rev-vdW-DF2 run on CH2OH adsorbed on Mo(321) precovered with 1.2 PhEt per nm², 1.67 nm² cell, PhEt: ethylbenzene finished: q_ads (Bader) = -0.49 e, adsorption-induced work function shift Δφ = -0.06 eV, harmonic ν_max of the adsorbate = 3150 cm^-1